With DFT-r2SCAN, we obtain for monoclinic CoRhGe2 (P21/m) a largest atomic moment of 1.09 μB, a magnetisation of 0.00 T, a size of the spin polarisation at Fermi level of 0.0 % and a lead of parallel spins over the best other order of -72 meV per magnetic atom. With DFT-PBEsol, we obtain for Ba3CoN3 (P63/m) a largest atomic moment of 0.59 μB, a magnetisation of 0.00 T, a size of the spin polarisation at Fermi level of 0.0 % and a lead of parallel spins over the best other order of -17 meV per magnetic atom.